Simulation summary

Formula; Symmetry; Case; Method; Remark; Result
MoS2; -; As(S) center in a sheet, 1 out of 24; optB88-vdW; -; "calculated widest DOS gap near the Fermi level E_F 1.465 eV; calculated E_gap (HOMO-LUMO) 0.000 eV"
Al2InGa3As4N2; Cm; -; PET-MAD-S 1.6 (machine-learned potential); -; "polycrystalline transverse sound velocity 3.121 km s⁻¹; Θ_D (elastic) 388.1 K"
AuNi2Sn; #63; (001)-oriented surface, slab thickness = 6.5 Å; DFT-PBE; doubtful: it includes the strain energy of another functional's geometry; surface energy γ 0.9 J/m²
ZrTeSe; -; sheet; MACE-MPA-0 (machine-learned potential); -; enthalpy of mixing from the two-dimensional end members ZrSe2 and ZrTe2 of the same structure type 14.42 meV atom⁻¹